First-principles data

DFT (r2SCAN) predicts that Ga4Rh5Mn in P4/mmm has a mean interband ε″ (800–2500 nm) of 25.
DFT (r2SCAN) predicts that IrLa2Si in Amm2 has a mean interband ε″ (800–2500 nm) of 36.
DFT (r2SCAN) gives PtYP in P63/mmc a mean interband ε″ (800–2500 nm) of 19.
DFT (r2SCAN) predicts that Sn4Pt2Y3 in C2/m has a mean interband ε″ (800–2500 nm) of 36.
DFT (r2SCAN) gives PtNbSi in Pnma a mean interband ε″ (800–2500 nm) of 26.
DFT (r2SCAN) predicts that IrRhW2 in Pmmm has a mean interband ε″ (800–2500 nm) of 23.
DFT (r2SCAN) gives Pd15InSn4 in P4/mmm a mean interband ε″ (800–2500 nm) of 41.
DFT (r2SCAN) predicts that ZnAu6Pd in I4/mmm has a mean interband ε″ (800–2500 nm) of 14.